First-principles data

[DFT-r2SCAN] ZrS2 in R-3m, -1% biaxial strain in the (0001) plane: calculated Eg^dir = 1.881 eV
[SevenNet-l3i5 (machine-learned potential)] tetragonal Ta₂W₂Mo in I4mm, +1% [100] uniaxial strain: strain-induced change in total energy = 0.804 meV per atom, σ (uniaxial, tension positive) = 1.533 GPa
[PET-MAD-S 1.6 (machine-learned potential)] RbLi2F3 in Immm: bulk elastic modulus = 51 GPa
[WC] PdIn2SnBi in P3m1, on the lattice of CuIn2SnBi: electronic density of states near the Fermi level (within about 0.2 eV) = 0.451 states/eV per atom
[DFT-HSE06] cubic ordered Sn₀.₅Ge₂.₅N₄ in F4̄3m, +0.8% isotropic strain within the (001) plane: calculated Eg^dir = 3.005 eV
[rSCAN] monoclinic InBiS₄ in P2/c: calculated Eg^dir = 0.319 eV
[DFT-PBEsol] cubic Ru₂CuAl in Fm3̄m: E_form = -0.1 eV/atom
[DFT-r2SCAN] Al2Te5 in I4/m, on the lattice of In2Te5: mean nearest-neighbor separation = 2.744 angstrom, Al-site bond length averaged over the 4 nearest neighbours = 2.693 angstrom